Computed values

low-density a-InGaZnO<sub>4</sub> (ρ = 5.53 g/cm³), O atom (bonded to 1 In, 2 Ga and 1 Zn; 3.41 Å from the defect) at interstitial H (charge +1; as a hydroxyl; nearest metals Zn at 2.5 Å, In at 2.6 Å, Zn at 2.6 Å, Ga at 2.7 Å and Zn at 2.9 Å) by HSE06 on r2SCAN geometries (remark: such values missed their lab check; a learned potential made the glass; the structure isn't a minimum in HSE06; includes a lasting rearrangement of the glass) -> quadrupole coupling C_Q of ¹⁷O 2.07 MHz
OH-terminated amorphous SiO<sub>2</sub> (4.1 OH nm⁻²), bis(cyclopentadienyl)ruthenium adsorbed on a full inhibitor layer of (dimethylamino)trimethylsilane (bound by SiMe3(NMe2) + H* → SiC3H9* + C2H7N; 2.8 per nm²), less one molecule per cell,, 1.45 nm² of surface per supercell by transition-state theory on rev-vdW-DF2//r2SCAN+rVV10 (remark: not checked against measurements; one patch of a glass that a learned potential made; the slab has a lower form; with estimated vibrations) -> Arrhenius activation energy of molecular desorption (250 °C) 0.52 eV, log10 of the rate constant of molecular desorption in s⁻¹ (150 °C) 10.0, log10 of the rate constant of molecular desorption in s⁻¹ (250 °C) 11.3, log10 of the rate constant of molecular desorption in s⁻¹ (350 °C) 12.1